{"compound": "Ca2FeO4", "space_group": "Cmce", "method": "r2SCAN", "calculated density [g/cm³]": 4.04, "energy relative to the most stable decomposition products [meV atom⁻¹]": -5, "cohesive energy of the solid [eV atom⁻¹]": 5.44, "N(EF) [per eV per atom]": 0.12}
{"compound": "monoclinic Ca3YPd4", "space_group": "Pm", "method": "r2SCAN", "bulk modulus B [GPa]": 61}
{"compound": "monoclinic VFeAs2", "space_group": "P2_1/m", "system": "wavelength: 633, thickness: 10", "method": "r2SCAN", "CIELAB a* − b*": -3.6}
{"compound": "orthorhombic NbSe5", "space_group": "Cmcm", "method": "r²SCAN+D4, from the optical spectrum", "conduction-electron plasma energy [eV]": 3.33}
{"compound": "CaGdHg2", "space_group": "Fm-3m", "system": "(331) surface", "method": "r2SCAN", "WF [eV]": 3.18}
{"compound": "trigonal Tl2TiF6", "space_group": "P-3m1", "method": "r2SCAN", "bulk modulus B [GPa]": 35}
{"compound": "triclinic CdAl4As4S", "space_group": "P1", "method": "HSE06", "computed smallest valence-to-conduction band separation at the same k-point [eV]": 2.54}
{"compound": "trigonal ScHf2N3", "space_group": "P-3m1", "method": "anisotropic Eliashberg theory in PBEsol", "superconducting critical temperature Tc (anisotropic Migdal–Eliashberg) [K]": 2.9}
{"compound": "Ca2Pt2Ge", "space_group": "C2/c", "method": "Ziman's formula (on r²SCAN's electron-phonon coupling, with PBEsol's spin-orbit correction)", "r2SCAN phonon-limited temperature coefficient of resistivity α at room temperature with any correction for spin-orbit coupling [% per K]": 0.353}
{"compound": "FeB2", "space_group": "Pnma", "system": "gap: own, wavelength: 365, period: 100, width: 30, height: 150", "method": "r²SCAN, with independent particles", "film RI at 365 nm": 3.48, "imaginary part of the film's refractive index at 365 nm": 2.55}
{"compound": "rock-salt SnAs", "space_group": "Fm-3m", "method": "the Boltzmann equation for a metal (r²SCAN, scaled by Ziman's formula, with PBEsol's spin-orbit correction)", "electrical resistivity due to phonon scattering at 77 K in the Ziman approximation, using r2SCAN with any correction for spin-orbit interaction [μΩ·cm]": 1.74}
{"compound": "A-site-ordered perovskite YCu3Cr4O12", "method": "r²SCAN+U", "calculated density [g/cm³]": 5.90, "energy relative to the most stable decomposition products [meV atom⁻¹]": -18}
{"compound": "monoclinic Ti3Nb2C4", "space_group": "C2/m", "system": "(201) facet", "method": "r2SCAN", "WF [eV]": 3.59}
{"compound": "SiSe", "space_group": "Cmcm", "method": "B3LYP", "computed smallest valence-to-conduction band separation at the same k-point [eV]": 1.41, "computed band gap with SOC [eV]": 1.41, "calculated density [g/cm³]": 2.10, "energy relative to the most stable decomposition products [meV atom⁻¹]": 60}
{"compound": "ZnMoO4", "space_group": "P2/c", "method": "r²SCAN+rVV10", "E_form [eV atom⁻¹]": -2.03, "expt.": "ZnMoO4 (P-1): formation enthalpy -1139.7 kJ/mol, or -1.9687 eV/atom"}
{"compound": "SrLu2O4", "space_group": "Cmcm", "method": "PBE0", "remark": "without LO-TO splitting", "maximum zone-center phonon frequency (no LO-TO splitting) [cm⁻¹]": 619}